DFT (r2SCAN) predicts that monoclinic Pt2AgZn6 [C2/m] has a reflectivity (450 nm) of 57 %, a reflectivity (550 nm) of 63 %, a reflectivity (633 nm) of 68 % and a reflectivity (650 nm) of 69 %.
r²SCAN+rVV10 gives monoclinic Y6SiTe3S2 [C2/m] a reflectivity (450 nm) of 28 %, a reflectivity (550 nm) of 30 %, a reflectivity (633 nm) of 33 % and a reflectivity (650 nm) of 33 %.
DFT (r2SCAN) gives tetragonal SrMnNiP2 [I-4m2] a reflectivity (450 nm) of 36 %, a reflectivity (550 nm) of 42 %, a reflectivity (633 nm) of 36 % and a reflectivity (650 nm) of 35 %.
DFT (r2SCAN) gives tetragonal SrRuZn2Ga [P4/mmm] a reflectivity (450 nm) of 40 %, a reflectivity (550 nm) of 36 %, a reflectivity (633 nm) of 30 % and a reflectivity (650 nm) of 28 %.
DFT (r2SCAN) predicts that ScCoSi2 [Immm] has a reflectivity (450 nm) of 46 %, a reflectivity (550 nm) of 43 %, a reflectivity (633 nm) of 44 % and a reflectivity (650 nm) of 45 %.
DFT (r2SCAN) predicts that hexagonal ordered Ti2Ge0.5Si0.5N [P-6m2] has a reflectivity (450 nm) of 51 %, a reflectivity (550 nm) of 53 %, a reflectivity (633 nm) of 53 % and a reflectivity (650 nm) of 53 %.
r²SCAN+rVV10 gives tetragonal YCu2Sb2O4S2 [I4/mmm] a reflectivity (450 nm) of 23 %, a reflectivity (550 nm) of 27 %, a reflectivity (633 nm) of 25 % and a reflectivity (650 nm) of 25 %.
DFT (r2SCAN) predicts that Ca2Mg5Ag5 [Pmmm] has a reflectivity (450 nm) of 71 %, a reflectivity (550 nm) of 76 %, a reflectivity (633 nm) of 82 % and a reflectivity (650 nm) of 84 %.
DFT (r2SCAN) predicts that Hf2Cu3Ga4 [Cmce] has a reflectivity (450 nm) of 47 %, a reflectivity (550 nm) of 52 %, a reflectivity (633 nm) of 57 % and a reflectivity (650 nm) of 58 %.
DFT (r2SCAN) predicts that tetragonal Hf3Rh4Zn [P4/mmm] has a reflectivity (450 nm) of 39 %, a reflectivity (550 nm) of 37 %, a reflectivity (633 nm) of 38 % and a reflectivity (650 nm) of 40 %.
DFT (r2SCAN) predicts that Ag2Al3 [R-3m] has a reflectivity (450 nm) of 72 %, a reflectivity (550 nm) of 77 %, a reflectivity (633 nm) of 81 % and a reflectivity (650 nm) of 81 %.
DFT (r2SCAN) gives Hf8MnCo2 [C2/m] a reflectivity (450 nm) of 55 %, a reflectivity (550 nm) of 54 %, a reflectivity (633 nm) of 55 % and a reflectivity (650 nm) of 55 %.
DFT (r2SCAN) predicts that orthorhombic Ca5Au2Ge2 [Cmce] has a reflectivity (450 nm) of 48 %, a reflectivity (550 nm) of 36 %, a reflectivity (633 nm) of 38 % and a reflectivity (650 nm) of 38 %.
DFT (r2SCAN) predicts that monoclinic La8Ga2Al [C2/m] has a reflectivity (450 nm) of 67 %, a reflectivity (550 nm) of 67 %, a reflectivity (633 nm) of 65 % and a reflectivity (650 nm) of 64 %.
DFT (r2SCAN) predicts that orthorhombic NbRu6Al5 [Cmmm] has a reflectivity (450 nm) of 46 %, a reflectivity (550 nm) of 39 %, a reflectivity (633 nm) of 34 % and a reflectivity (650 nm) of 34 %.
DFT (r2SCAN) gives orthorhombic LaRh2Ga3 [Cmcm] a reflectivity (450 nm) of 42 %, a reflectivity (550 nm) of 53 %, a reflectivity (633 nm) of 56 % and a reflectivity (650 nm) of 57 %.